Simulation summary

Task: estimate the PBEsol result for the (100) surface of CdSn4Se5 (space group I4/m) (14.0 Å film).
Answer: surface energy 0.4 J/m2

Task: estimate the PBEsol result for MnTe2(001) (space group Pa-3, No. 205) (6.3 Å film).
Answer: surface energy 0.5 J/m2

Q: What does PBEsol give for the (110) surface of CsTiSeS2 (space group P-1) (13.7 Å film)?
A: The surface energy is 0.6 J/m2.

Task: estimate the PBEsol result for K2PdF4(110) (space group C2/m, No. 12) (10.0 Å film).
Answer: surface energy 0.3 J/m2

Q: What does PBEsol give for CoPt2Cu(100) (space group I4/mmm, No. 139) (5.7 Å film)?
A: The surface energy is 2.4 J/m2.

Task: estimate the HSE06 result for TaAsO5(100) (space group P4/n, No. 85) (16.6 Å film).
Answer: surface energy 1.2 J/m2

Task: estimate the mBEEF result for RhPt2Sn4(10-11) (space group R-3m, No. 166) (7.2 Å film) (remark: doubtful: it includes the strain energy of another functional's geometry).
Answer: surface energy 0.9 J/m2

Q: What does r2SCAN give for RaSr2S3(11-20) (space group P-3m1, No. 164) (8.7 Å film)?
A: The surface energy is 0.8 J/m2.